With PET-OMAD-S (machine-learned potential), we obtain for MgSnN2 in R3m (remark: without LO-TO splitting) a highest zone-center phonon frequency of 663 cm⁻¹.

With DFT-PBEsol, we obtain for Al2 Lu1 O6 Sc1 in No. 121 a lowest optical phonon at the zone centre (negative if imaginary) of -250.2 cm⁻¹.

With DFT-PBE, we obtain for W3Re in P2/m (+2% biaxial strain in the (001) plane, other dimensions held) a density of states within about 0.2 eV of the Fermi level of 0.752 states/eV per atom, a mean Fermi velocity of 5.711 10⁵ m/s, an energy relative to the unstrained cell of 27.21 meV/atom and a mean in-plane stress, positive in tension of 13.09 GPa.

With PBE+D3(BJ), we obtain for Ag1 Cl4 In1 in No. 12 a volume of 25.1 Å³ per atom.